Simulation summary

Formula; Symmetry; Case; Functional; Remark; Result
CuPt-ordered In0.5Ga0.5P(11-20) slab; -; 4.1 Å thin film; DFT-PBE; -; "mean distance to the closest neighbouring atom 2.369 Å; slab thickness between the outermost nuclei 2.667 Å; minimum interatomic distance 2.310 Å"
Mn2CoNi; P4/mmm; -; DFT-PBEsol; -; mean atomic volume 11.5 Å³ per atom
MoReS4; Cm, No. 8; freestanding sheet, 2 monolayers; DFT-PBE; -; electron work function 4.26 eV
Ga4B2Sb3P3; P1, No. 1; -; DFT-r2SCAN; doubtful: the gap is so narrow that the bands may be inverted; electron effective mass 0.29 m_e